trigonal titanium gallium carbide (Ti$_{4}$GaC$_{5}$) (space group P3m1) by r2SCAN meta-GGA -> shear modulus 118 GPa, Young's modulus of elasticity 303 GPa
WSi2 on ZnS(001) by r2SCAN meta-GGA -> specific interfacial energy 2.07 J/m²
tetragonal intermetallic ErTaIr$_{6}$ (space group P4/mmm) by r2SCAN meta-GGA -> ΔE$_{f}$ -0.7 eV/atom
trigonal K$_{2}$BaCaNb$_{2}$O$_{8}$ (01$\bar{1}$1) surface (space group P$\bar{3}$m1) by r2SCAN meta-GGA -> ionization energy 4.5 eV
ZnS0.5Te0.5/Al0.75Ga0.25P on GaAs0.71P0.29(110) by HSE06 with spin–orbit coupling (remark: this method failed a lab check: barrier for electrons) -> conduction band offset of Al$_{0.75}$Ga$_{0.25}$P with respect to ZnS$_{0.5}$Te$_{0.5}$ -0.417 eV
Ag (100)/ScF$_{3}$ (100) by r2SCAN+rVV10 (remark: this method failed a lab check: work of separation) -> ideal work of separation (W$_{sep}$) 0.394 J/m²
In0.125Ga0.875N/AlN on Al0.3125Ga0.6875N(0001) by HSE06 with spin–orbit coupling -> conduction band offset of AlN with respect to In$_{0.125}$Ga$_{0.875}$N 1.75 eV, calculated energy gap of In$_{0.125}$Ga$_{0.875}$N 2.74 eV, calculated energy gap of AlN 5.25 eV
Li3Zn2Be8B3O16 (space group Pc) by r2SCAN meta-GGA -> shear modulus 117 GPa, Young's modulus of elasticity 291 GPa